r2SCAN ΔSCF on r2SCAN+rVV10 geometries gives an S atom (in a molecule with no bond to the surface; bonded to 3 O and C) of intact adsorbed MeSO3H on amorphous SiO₂ with 4.1 OH groups/nm² (adsorbed at a surface density of 0.69 × 10¹⁴ per cm²) (remark: its lab check passed, but had no case like this; one small patch, and a learned potential made the glass; the surface is metastable, as it has a lower form) a S 2p3/2 core-level binding energy (CLBE, from the surface's pre-adsorption vacuum level, aligned to one measured peak) of 174.30 eV. scalar-relativistic r2SCAN predicts that an isolated pair of neutral Ta and Re atoms (lowest electronic state found, head-on collision, by centre-of-mass energy) (remark: not checked against measurements; lacks spin-orbit coupling, which matters here) has an internuclear separation at closest approach for E = 1 eV of 1.677 Å, an internuclear separation at closest approach for E = 3 eV of 1.637 Å, an internuclear separation at closest approach for E = 10 eV of 1.537 Å, an internuclear separation at closest approach for E = 30 eV of 1.391 Å and an internuclear separation at closest approach for E = 100 eV of 1.183 Å. PBEsol gives a 2-atom Ru cluster on bare bixbyite In2O3(111) (lowest-energy motif found, surface reactions not excluded) (remark: the same calculation in r2SCAN+rVV10 missed its lab check; it reacts with the surface, and a lower structure may well be missing) an Eb/n relative to isolated adatoms (positive = attractive) of 0.62 eV, a per-atom energy with the bulk metal as zero of 2.31 eV and a binding energy per atom relative to free atoms (positive = bound) of 5.46 eV. PBEsol predicts that the band of the antisymmetric Si-H stretch of SiH2 bonded to Ge and Si (mixed with the Si-H stretch of SiH2 bonded to Si; one mode per cell) at the reacting site after the step Si2H6(g) → Si2H5* + H* (at the two atoms of one dimer (bare Si and bare Ge)) on bare Si(001) slab with the (2×1) reconstruction (supercell cross-section 2.4 nm²) (remark: the product may have lower forms) has a harmonic vibrational wavenumber ν̃ of 2147 cm-1. r2SCAN+rVV10 gives SiF₂ on fluorinated α-Al₂O₃(0001) with 15.3 bridging F/nm² (molecular adsorption, coverage 0.73 nm⁻²) a net Bader charge of the adsorbate of 0.02 e and an adsorbate-induced shift of the vacuum level of -0.02 eV. r2SCAN+rVV10 predicts that the reaction [C2F3O2]* + Ru(tmm)(CO)3 → [C2F3O2]Ru(tmm)(CO)2* + CO (Ru(tmm)(CO)3 = tricarbonyl(trimethylenemethane)ruthenium) at a full inhibitor layer of CF3COOH (bound by CF3COOH → C2O2F3* + ½ H2; 6.1 per nm²), less one molecule per cell, on Cu(111) (clean surface) (simulation cell cross-section 1.48 nm²) (remark: not checked against measurements) has a ΔE, separated reactants → adsorbed products of 1.54 eV and a ΔEr for non-interacting reactants going to non-interacting products of 1.56 eV. r2SCAN on r2SCAN+rVV10 geometries predicts that Si_Al at the 180° (213̄0) domain wall in wurtzite AlN (IDB* wall with kinks 2½ cells apart that move as it steps, under +4% biaxial strain transverse to the polar axis, one defect of charge +1 per 83 Å² of wall) (remark: not checked against measurements; uncorrected for its images' field, which can attract the wall) has a trapping energy of the defect at the domain wall, positive if attractive of 0.071 eV and an abs(E_domain 1 − E_domain 2) of the defect of 0.000 eV. r2SCAN+rVV10//rev-vdW-DF2 gives CH₃CH₂CH₃ adsorbed on the Ru (101̄5) facet (remark: the same calculation in rev-vdW-DF2 missed its lab check on binding energies) a ΔG_ads (harmonic approximation, 200 °C, 10 Pa) of 0.22 eV, a ΔG_ads (harmonic approximation, 300 °C, 10 Pa) of 0.46 eV and a ΔG_ads (harmonic approximation, 400 °C, 10 Pa) of 0.69 eV. scalar-relativistic ωB97M-V predicts that a pair of neutral F and Cl atoms in vacuum (lowest electronic state found, head-on collision, vs. center-of-mass energy) (remark: not checked against measurements) has an internuclear separation at closest approach for E = 1000 eV of 0.3509 Å and an internuclear separation at closest approach for E = 3000 eV of 0.2154 Å. ωB97M-V/SMD//B3LYP-D4 with no outer waters gives [TiCl(H₂O)₅]²⁺ + Cl⁻ = [TiCl₂(H₂O)₄]⁺ + H₂O in aqueous solution (remark: this method missed its lab check; the method's mean absolute error on like measurements is 8.1 log units) a log10 of the stability constant at 25 °C of 7.0 and a standard Gibbs free energy of reaction at 25 °C of -39.9 kJ mol⁻¹. HSE06 gives wurtzite Al0.75Sc0.25N with Hf on 12.5% of the cation sites and compensating vacancies on 4.17% of the cation sites (stress-free, one quasi-random Al28Sc12Hf6N48 cell) (remark: the same calculation in r2SCAN+rVV10 missed its lab check) a squared thickness-mode coupling factor k_t² of 25.4 %. rev-vdW-DF2 gives iPr-amd adsorbed on Ni/Si-terminated NiSi(111) (iPr-amd: N,N'-diisopropylacetamidinate) a net Bader charge of the adsorbate of -1.92 e, an adsorbate-induced work function change, one adsorbate per 1.54 nm² of -0.70 eV and a highest harmonic wavenumber of the adsorbate of 3029 cm-1. ωB97M-V//ωB97X-D3(BJ) predicts that the gas-phase dissociation Mg(tBu)Cl⁺ → Mg(tBu)⁺ + Cl (remark: not checked against measurements) has a dissociation energy (T = 0 K) of 3.35 eV. transition-state theory on HSE06-D3(BJ)//r2SCAN+rVV10 predicts that the reaction SiH2Cl2(g) → SiH2Cl* + Cl* (dissociative adsorption; SiH2Cl goes to the P atom and Cl to the Si atom) at the two atoms of one dimer (bare Si and bare P) on otherwise H-covered Si(001)-2×1 (2.36 nm² cell) (remark: r2SCAN+rVV10 missed its lab check on barriers; a barrierless path may exist; its electronic state is in doubt) has a base-10 logarithm of the rate constant (s⁻¹) at 800 °C, with the adsorbed state as the initial state of 7.6 and a base-10 logarithm of the rate constant (s⁻¹) at 1000 °C, with the adsorbed state as the initial state of 8.3. LC-ωPBE-D3(BJ)/SMD//B3LYP-D4 with no outer waters predicts that the aqueous conversion of [Zn(C4H5NO4)(H2O)3] (octahedral, singlet, ligand bound by 1 amine N and 2 carboxyl O) to [Zn(C4H5NO4)(H2O)2] (square pyramidal, singlet, ligand bound by 1 amine N and 2 carboxyl O) (balanced by liquid water; ligand, in any protonation state: L-aspartate) (remark: not checked against measurements) has a standard ΔG at 25 °C of 1.8 kJ mol⁻¹. PBE0-D3(BJ)/SMD//B3LYP-D4 with no outer waters gives the aqueous conversion of [Zn(C6H4NO2)(H2O)4]⁺ (octahedral, singlet, ligand bound by 1 carboxyl O and 1 ring N) to [Zn(C6H4NO2)(H2O)3]⁺ (trigonal bipyramidal, singlet, ligand bound by 1 carboxyl O and 1 ring N) (balanced by liquid water; ligand, in any protonation state: picolinate) (remark: not checked against measurements) a standard ΔG at 25 °C of -0.2 kJ mol⁻¹. RPBE predicts that interstitial N at the coincidence interface of Al3Sc(111) with Si-terminated 3C-SiC(111) (1 solute per 1.16 nm², 4:13 surface unit cell match, twist angle 13.9°, SiC strain 4.1% and 4.1%) (remark: the same calculation in r2SCAN missed its lab check; an idealized interface, with no sites tried inside the SiC; the conductor would break within itself first) has a Rice-Wang strengthening energy per solute atom (positive = strengthening, negative = embrittling), solute remaining on the Al₃Sc surface of 0.94 eV. r²SCAN gives an In atom (neighbours O at 1.99, 2.04 and 2.10 Å; nearest metal Ga at 2.82 Å; 2.17 Å from the defect) with the most spin in its sphere at an O vacancy (charge +1; the missing O was bonded to 1 In and 2 Ga; nearest metals Ga at 1.5 Å, Ga at 2.1 Å, In at 2.2 Å, Ga at 3.4 Å and Ga at 3.4 Å) in amorphous In-Ga oxide (In:Ga = 1:2) (remark: a learned potential made the glass; this form is never the stable one in HSE06) a s-orbital spin population in the atom's PAW sphere of 0.055 electrons, a p component of the local spin magnetization in the PAW sphere of 0.088 electrons and a d contribution to the atomic spin moment inside the PAW sphere of 0.009 electrons. TASK on r2SCAN+rVV10 geometries predicts that 2H-WSe2 (P63/mmc) with As on 1% of the Se sites (3.2×10²⁰ cm⁻³) (bulk layered crystal, periodic array of neutral dopants, at the undoped r2SCAN+rVV10 lattice, no spin-orbit coupling) (remark: not checked against measurements) has an energy of the conduction valley at 0.25 of the way from K to H relative to the band edge (undoped host) of 0.186 eV, a change on doping in the energy of the conduction valley at 0.25 of the way from K to H relative to the band edge of -0.002 eV, a depth of the valence valley at K below the valence band edge (undoped host) of 0.222 eV and a change on doping in the depth of the valence valley at K below the valence band edge of -0.015 eV. RPBE ΔSCF on r2SCAN+rVV10 geometries gives a surface Ti atom (bonded to 5 N, and to C of the adsorbate; 0.1 Å above the adsorbate-free surface's top heavy atom) beside intact adsorbed Mo(CO)6 on bare TiN(100) (coverage 0.86 per nm²) (remark: its lab check passed, but had no case like this) a Ti 2p3/2 binding energy shift relative to the substrate peak of -0.07 eV. transition-state theory on optB88-vdW//r2SCAN+rVV10 (no better than guessing on published processes) predicts that the initial uptake of HfCl4 after the inhibitor (dimethylamino)trimethylsilane (100 Pa; a full layer wherever it stays) on pristine Cu(111) compared to a-InGaZnO₄ with a surface OH density of 6.9 per nm² (precursor pressure of 10 Pa) (remark: r2SCAN+rVV10 missed its lab check on sticking probabilities; first steps on ideal surfaces, not a film's selectivity; one patch of a glass that a learned potential made; the limits are for a further step that takes 1 s or no time; the slab has a lower form; this approach missed its lab check on selectivity) has a lower bound on the base-10 logarithm of the uptake rate on Cu(111) relative to InGaZnO₄ at 150 °C of 10.4, a lower bound on the base-10 logarithm of the uptake rate on Cu(111) relative to InGaZnO₄ at 250 °C of 6.5, a lower bound on the base-10 logarithm of the uptake rate on Cu(111) relative to InGaZnO₄ at 350 °C of 3.8, an upper bound on log10 of the uptake-rate ratio, Cu(111) to InGaZnO₄, at 150 °C of 24.3, an upper bound on log10 of the uptake-rate ratio, Cu(111) to InGaZnO₄, at 250 °C of 20.8 and an upper bound on log10 of the uptake-rate ratio, Cu(111) to InGaZnO₄, at 350 °C of 18.4. transition-state theory on r2SCAN+rVV10 predicts that the reaction SiH4(g) → SiH3* + H* (dissociative adsorption; SiH3 goes to the Ge atom and H to the Sn atom) at the two atoms of one dimer (bare Ge and bare Sn) on Ge(001)-(2×1):H surface, apart from the reacting sites (periodic surface cell, 2.56 nm²) (remark: this method missed its lab check on barriers) has a log rate (base 10, s⁻¹ per free site) with the gas at 1 Torr as the initial state, at 300 °C of -6.9, a log rate (base 10, s⁻¹ per free site) with the gas at 1 Torr as the initial state, at 400 °C of -5.5, a log rate (base 10, s⁻¹ per free site) with the gas at 1 Torr as the initial state, at 500 °C of -4.3, a base-10 logarithm of the rate constant (s⁻¹) at 300 °C, with the adsorbed state as the initial state of -0.2, a base-10 logarithm of the rate constant (s⁻¹) at 400 °C, with the adsorbed state as the initial state of 1.6 and a base-10 logarithm of the rate constant (s⁻¹) at 500 °C, with the adsorbed state as the initial state of 2.9. HSE06 gives C_O close to the interface of the a-SiO₂/a-InGaZnO₄ heterostructure, model no. 2 (4.0 Å from interface 1 on the amorphous InGaZnO₄ side) (remark: one site in one model; a metastable level; the glass itself may hold the carrier; includes a wider rearrangement of the stack; this method missed its lab check) an Et − Ev (+2/+1), a-InGaZnO₄ of 2.52 eV, an Et − Ev (+1/0), a-InGaZnO₄ of 2.39 eV and an Et − Ev (0/-1), a-InGaZnO₄ of 2.58 eV. HSE06 predicts that Sc at the Mg position (ScMg) in rutile F₂Mg has a d_min(Sc–F), q = +1 of 2.00 Å, an off-center displacement of Sc (charge state +1) of 0.00 Å, a d_min(Sc–F), q = 0 of 2.08 Å and an off-center displacement of Sc (charge state 0) of 0.00 Å. r²SCAN predicts that an O atom (bonded to 1 In, 1 Ga and 2 Zn; 3.22 Å from the defect) at interstitial H (charge +1; as a hydroxyl; nearest metals Ga at 2.3 Å, In at 2.8 Å, In at 2.9 Å, In at 3.2 Å and In at 3.3 Å) in amorphous InGaZnO₄ with a low mass density of 5.53 g cm⁻³ (remark: such values missed their lab check; a learned potential made the glass) has a ¹⁷O C_Q of 1.71 MHz and a quadrupolar asymmetry parameter ηQ of 0.61. r2SCAN+rVV10 gives the reaction O-Zr(C5H5)(NMe2)2* → O-Zr(C5H5)(NMeCH2)* + HNMe2 (hydrogen transfer between ligands; following O-H* + ZrCp(NMe2)3 → O-Zr(C5H5)(NMe2)2* + HNMe2; the grafted Zr is bonded to two O of the surface) on hydroxylated m-ZrO₂(1̄11) (4.5 bridging OH nm⁻²) (periodic surface cell, 1.33 nm²) (remark: not checked against measurements) a reaction energy ΔEr to the isolated products of 2.42 eV, an E_rxn to the isolated products, best site sampled of 1.92 eV, a surface reaction energy excluding product desorption of 1.75 eV and a ΔE_des of the gaseous product of 0.67 eV. rev-vdW-DF2 gives adsorbed SiCl₂CH₃ on Si-terminated Mo₃Si(110) (remark: this method missed its lab check) a formation energy ΔEf with respect to gaseous CH₄, SiH₄, HCl and H₂ of -2.68 eV. scalar-relativistic CCSD(T) predicts that a pair of neutral As and In atoms in vacuum (lowest electronic state found, unrestricted calculation) (remark: unlike r2SCAN's) has a Nα − Nβ at R = 0.4 Å of 2 and a Nα − Nβ at R = 2 Å of 0.00. r2SCAN-D4//ωB97X-D3(BJ) predicts that gaseous GeH3(NHMe) (name: (methylamino)germane) (remark: not checked against measurements) has an IP_vert of 8.67 eV and an IE_ad of 8.03 eV. transition-state theory on optB88-vdW//r2SCAN+rVV10 gives the reaction N-H* + SiMe2Cl2 → N-SiMe2Cl* + HCl (SiMe2Cl2 = dichlorodimethylsilane) on amorphous Si3N4 with 4.3 NH2 and 4.3 NH per nm² (1.16 nm² cell, gas at 10 Pa) (remark: r2SCAN+rVV10 missed its lab check on sticking probabilities; its edge-sharing tetrahedra may be unusually reactive; one patch of a glass that a learned potential made; other bonds change too; the adsorbed by-product has given its proton to another atom; the slab has a lower form) a log₁₀ of the net reaction rate per surface site (s⁻¹) at 150 °C, side reactions ignored of -0.7, a log₁₀ of the net reaction rate per surface site (s⁻¹) at 250 °C, side reactions ignored of -0.8, a log₁₀ of the net reaction rate per surface site (s⁻¹) at 350 °C, side reactions ignored of -0.8 and a log₁₀ of the net reaction rate per surface site (s⁻¹) at 450 °C, side reactions ignored of -0.8. r2SCAN+rVV10//rev-vdW-DF2 predicts that CH₃ adsorbed on the MeCp-precovered Ir(111) surface (1.9 MeCp/nm²) (cell cross-section 1.61 nm^2) (remark: the same calculation in rev-vdW-DF2 missed its lab check on clean surfaces; the clean surface's cell may differ in width) has a shift in adsorption energy vs. the clean surface (positive if weaker) of 0.02 eV. r²SCAN gives O_i at the Al₃Sc(111)/Ti(0001) CSL interface (1 solute per 0.87 nm², 1:4 surface unit cell match, twist angle 0°, Ti strain -1.6% and -1.6%) (remark: not checked against measurements; an idealized interface, with no sites tried inside the Ti) an energy of the solute at its most stable segregation site minus that at an interstitial site in bulk Al₃Sc of -1.56 eV.